DFT results

Task: estimate the PBEsol ΔSCF on r2SCAN+rVV10 geometries result for a surface Ru atom (bonded to 6 Al and 4 Ru, and to N of the adsorbate; level with the adsorbate-free surface's top heavy atom; one of 2 alike) beside intact adsorbed NH on clean RuAl(110) (surface coverage 1.00 nm⁻²) (remark: its lab check passed, but had no case like this; its calibration, in a metal, may not carry over).
Answer: binding energy of the Ru 3d5/2 photoemission line (zero at the Fermi level, calibrated using one measured line) 279.02 eV

Task: estimate the RPA@PBEsol//r2SCAN+rVV10 result for H2O adsorbed on Si0.5Ge0.5(100)-(2×1), with one Cl on each dimer atom (coverage 0.82 per nm², intact) (remark: not checked against measurements; one random arrangement of the alloy).
Answer: adsorption energy (negative if bound) -0.35 eV

Q: What does r²SCAN give for interstitial F at the coincidence interface of Al-terminated θ-CuAl2(001) with O-terminated α-quartz SiO2(0001) (area per solute 1.08 nm², supercell with 3:5 surface cells, rotation angle 15°, in-plane strains in SiO2 of 3.5% and -0.4%) (remark: this method missed its lab check; an idealized interface, with no sites tried inside the SiO2; the partner has distorted; the conductor would break within itself first; the fracture surfaces are metastable; the bare oxygen-rich face may have a lower form)?
A: The ΔW_sep per solute atom (Rice-Wang), solute on the CuAl2 fracture surface, negative for embrittlement is 0.39 eV and the solute effect on work of separation, ΔW_sep per unit area, solute on the CuAl2 cleavage surface is 0.06 J/m².

Task: estimate the r2SCAN+rVV10 result for a surface O atom (bonded to H and Ga, and to Si of the adsorbate; 1.1 Å below the adsorbate-free surface's top heavy atom) beside intact adsorbed SiH(NMe2)3 on amorphous InGaZnO4 surface with OH at an areal density of 6.9 nm⁻² (surface coverage 0.86 nm⁻²) (remark: one small patch, and a learned potential made the glass; the surface is metastable, as it has a lower form; at best metastable, as a reacted form is lower).
Answer: d(O–H) 0.97 angstrom, d(O–Ga) 1.97 angstrom and surface–adsorbate O–Si bond length 1.92 angstrom

Q: What does PBE0-D3(BJ)//ωB97X-D3(BJ) give for dissociative electron ionisation of an isolated SiH3Cl molecule into SiH2Cl⁺, atomic hydrogen and 2 outgoing electrons (remark: not checked against measurements)?
A: The thermochemical onset at 0 K is 11.66 eV.

Q: What does GGA-PBEsol give for MoLu6Sb2 (space group P-62m) (at the r2SCAN equilibrium geometry) (remark: without dispersion, so weakly bound layers or chains may lie too far apart)?
A: The ρλ along the a axis at constant λ is 61.1 ×10⁻¹⁶ Ω m², the product of bulk resistivity and electron mean free path for current along c, with constant mean free path is 141 ×10⁻¹⁶ Ω m² and the resistivity scaling figure of merit ρλ (constant-λ approximation, from orientation-averaged σ) is 75.3 ×10⁻¹⁶ Ω m².

Task: estimate the rev-vdW-DF2//r2SCAN+rVV10 result for the reaction [C8H17S]* + Mo(CO)6 → [C8H17S]Mo(CO)5* + CO at a full inhibitor layer of 1-octanethiol (bound by OctSH → C8H17S* + ½ H2; 5.9 per nm²) on pristine Mo(110) (1.54 nm² surface unit cell) (remark: not checked against measurements; a higher saddle may lie on the way; from a constrained structure, not a true saddle; the top may be a constrained point on the way into the layer).
Answer: transition-state level, with the zero of energy at the separated reactants 3.25 eV

Task: estimate the PBE0-D3(BJ)//ωB97X-D3(BJ) result for the gas-phase ion-pair formation e⁻ + PCl2(NEtMe) → PCl2⁻ + NEtMe⁺ (rearranged) + e⁻ (remark: not checked against measurements).
Answer: thermochemical onset at 0 K 6.74 eV

Task: estimate the r²SCAN result for Li (space group Fm-3m) (remark: not checked against measurements).
Answer: squared Drude plasma energy 47.5 eV²

Task: estimate the ωB97M-V//ωB97X-D3(BJ) result for the gas-phase reaction CH3CH2OH + Si(NH2)4 → NH3 + Si(NH2)3(OCH2CH3) (second reactant: a molecular model of an amino group; surface modeled: silicon nitride) (remark: not checked against measurements).
Answer: heat of reaction ΔH at 298 K -48.2 kJ mol⁻¹, Gibbs free energy of the products relative to the reactants at 100 °C and 1 bar -49.7 kJ mol⁻¹, Gibbs free energy of the products relative to the reactants at 200 °C and 1 bar -49.1 kJ mol⁻¹, Gibbs free energy of the products relative to the reactants at 300 °C and 1 bar -48.4 kJ mol⁻¹ and Gibbs free energy of the products relative to the reactants at 400 °C and 1 bar -47.6 kJ mol⁻¹

Task: estimate the B2GP-PLYP-D3(BJ)//ωB97X-D3(BJ) result for gaseous RuI4⁺ (doublet, cation of: ruthenium tetraiodide).
Answer: quartet-state electronic energy with respect to the doublet state 0.55 eV

Task: estimate the ωB97M-V/SMD//B3LYP-D4 with 12 explicit outer waters result for the coupled transfer of 2 e⁻ and 2 H⁺ to the [Sb(OH)6]⁻ anion in water to form [Sb(OH)4]⁻ plus 2 H2O (remark: the method's mean absolute error on like measurements is 0.19 V).
Answer: E°_red (vs. SHE) 0.29 V

Q: What does RPBE ΔSCF on r2SCAN+rVV10 geometries give for a Mn atom (bonded to 5 C and Mn; one of 2 alike) of gaseous dimanganese decacarbonyl (Mn2(CO)10) (isolated molecular species) (remark: its lab check passed, but lacked some of these elements; its calibration, in a metal, may not carry over; less sure for a transition metal in a compound)?
A: The Mn 2p3/2 BE (vs. E_vac, one-point calibration to experiment) is 646.82 eV.

Task: estimate the HSE06-D3(BJ)//r2SCAN+rVV10 result for the etch step (*O)3SiF + SF4(g) → (*O)2SiF2 + *OSF3 (SF4 breaking the Si-O back bond) on OH-terminated SiO2(101) (α-cristobalite, single silanols, 4.9 OH nm⁻²) (1.63 nm² supercell) (remark: r2SCAN+rVV10 missed its lab check on barriers).
Answer: E(TS) − E(adsorbed reactants) 1.45 eV, transition-state energy minus the sum of the isolated reactant energies 0.92 eV and backward barrier 0.30 eV

Q: What does r²SCAN give for an O atom (bonded to 3 In and 1 Ga; 2.88 Å from the defect) at an O vacancy holding one H (charge -1; as H on metal; the missing O was bonded to 3 In and 1 Ga; nearest metals Ga at 1.7 Å, In at 1.8 Å, In at 2.5 Å, Ga at 3.6 Å and Ga at 3.7 Å) in a-In-Ga-O (cation ratio In:Ga = 1:1) (remark: such values missed their lab check; a learned potential made the glass; metals trap two of the electrons, and in HSE06 such forms are almost never as stable as charge +1)?
A: The nuclear quadrupole coupling constant C_Q of ¹⁷O is 2.75 MHz and the EFG tensor asymmetry is 0.88.

Q: What does ωB97M-V//r2SCAN+rVV10 give for SiMe3(NMe2) adsorbed on hydroxylated monoclinic HfO2(-111), with 2.3 terminal OH and 2.3 bridging OH per nm² (molecular adsorption, coverage 0.76 nm⁻²) (remark: not checked against measurements)?
A: The adsorption energy (negative if bound) is -1.33 eV.

Q: What does r2SCAN+rVV10 give for the reaction Si-CH3 + H2O → Si-OH + CH4 of one molecule with one Si-CH3 bond in low-k organosilicate glass (SiCOH) with a 1:1 CH3:Si ratio (Si22C22O33H66 supercell) (attack on Si bonded to 3 O and 1 C, cleaving one typical 1.84 Å bond to C that carries 3 H and 1 Si, at 109°, 112° and 112° to that bond) (remark: barely checked against measurements; the glass is a bond-switching model; probably about 0.2 eV too low, to judge by coupled cluster on molecules)?
A: The TS energy (relative to the isolated molecule and bare glass) is 1.74 eV and the Ea (from the molecule's lowest state next to the bond) is 2.04 eV.

Task: estimate the HSE06 + Boltzmann transport with a constant mean free path result for Ga4NiLu (space group Cmcm) (r2SCAN-relaxed structure, a < c < b) (remark: the same calculation in r2SCAN missed its lab check; so anisotropic that a polycrystal's value can lie far from the mean).
Answer: ordinary Hall coefficient R0 at 295 K in a weak field parallel to a (negative for electron-like carriers) 2.37 ×10⁻¹⁰ m³/C, normal Hall coefficient at 295 K (low field along b, negative for n-type conduction) 3.25 ×10⁻¹⁰ m³/C, ordinary part of the weak-field Hall coefficient at 295 K for H//c (RH < 0 if electron-like) 2.15 ×10⁻¹⁰ m³/C and direction-averaged ordinary low-field Hall coefficient RH at 295 K (negative for electrons) 2.59 ×10⁻¹⁰ m³/C

Q: What does HSE06 on r2SCAN geometries give for an O atom (bonded to 4 In; 3.97 Å from the defect) at interstitial H (charge -1; as a hydroxyl; nearest metals Zn at 2.4 Å, In at 2.6 Å, In at 2.8 Å, In at 2.9 Å and In at 3.1 Å) in amorphous In-Ga-Zn-O (In:Ga:Zn = 5:1:6) (remark: such values missed their lab check; a learned potential made the glass; metals trap two of the electrons, and in HSE06 such forms are almost never as stable as charge +1; includes a lasting rearrangement of the glass)?
A: The nuclear quadrupole coupling constant C_Q of ¹⁷O is 2.13 MHz.

Task: estimate the PBEsol ΔSCF on HSE06 geometries result for an O atom (bonded to 1 H at 1.00 Å, 1 Ga at 1.87 Å and 1 Zn at 1.97 Å; bonded to the added H; 2.5 Å into the amorphous In3GaZn2O8 from the interface) at an O vacancy with added 2 H (charge +4; 0.3 Å into the amorphous In3GaZn2O8 from the interface) in a stack of a-Al2O3/a-In3GaZn2O8 stack (remark: atoms' shifts narrowly missed their lab check; one small model of the interface; includes a wider rearrangement of the stack; the passivant doesn't stay bonded at the defect; a lower structure may be missing).
Answer: ΔEB(O 1s) referenced to the average line position inside the a-In3GaZn2O8 layer without the defect 1.87 eV, O 1s binding energy shift due to initial-state effects, relative to the line averaged over the interior of the amorphous In3GaZn2O8 before the defect is introduced 1.02 eV and ΔBE(O 1s), final-state component, w.r.t. avg. BE inside defect-free a-In3GaZn2O8 0.85 eV

Task: estimate the ωB97M-V/SMD//B3LYP-D4 result for the H3PO4-assisted Si(NH2)3-NHSiF3 + H2O reaction (aqueous Si–N cleavage, silicon nitride cluster model) (3 added explicit waters, c(etchant) = 1 mol/L, along the associative path) (remark: this method missed its lab check).
Answer: ΔE_elec of the reactant complex vs. separated reactants -74.1 kJ mol⁻¹, Eel(TS1, Si-O formation) − Eel(separated reactants) -54.5 kJ mol⁻¹, ΔE_elec of the first intermediate (adduct) vs. separated reactants -94.9 kJ mol⁻¹, electronic energy of the second transition state (hydrogen transfer) with respect to the isolated reactants -74.6 kJ mol⁻¹, ΔEel(separated reactants → adduct IM2) -82.7 kJ mol⁻¹ and ΔE(TS3) vs. separated reactants (2 H transfers) -82.6 kJ mol⁻¹

Q: What does rev-vdW-DF2 give for the H-transfer step from adsorbed CCHCHCHCHC to the Ir(111) surface, CCHCHCHCHC* → CCHCHCHCC* + H* (remark: not checked against measurements)?
A: The ΔrE for separately adsorbed species is 0.47 eV.

Q: What does PBE0-D3(BJ)/SMD//B3LYP-D4 give for the SiF3-NHSiH3 + H2O reaction in aqueous solution (Si–N cleavage, silicon nitride cluster model) (microsolvated by 3 additional waters, in pure water, associative channel) (remark: this method missed its lab check; in ωB97M-V/SMD it lies below a neighboring minimum, so is no barrier from that side)?
A: The Gibbs free energy of the second transition state (H transfer) relative to the separated reactants at 25 °C is 5.3 kJ mol⁻¹.

Task: estimate the transition-state theory on rev-vdW-DF2//r2SCAN+rVV10 result for methanethiol adsorbed on NH2/NH-terminated amorphous Si3N4 (4.3 NH2/nm², 4.3 NH/nm²) (1.16 nm² surface unit cell) (remark: not checked against measurements; one patch of a glass that a learned potential made; the slab has a lower form).
Answer: Arrhenius activation energy of molecular desorption at 250 °C 0.48 eV, log10 of the rate coefficient for molecular desorption in s⁻¹ at 150 °C 10.3, log10 of the rate coefficient for molecular desorption in s⁻¹ at 250 °C 11.4, log10 of the rate coefficient for molecular desorption in s⁻¹ at 350 °C 12.1 and log10 of the rate coefficient for molecular desorption in s⁻¹ at 450 °C 12.6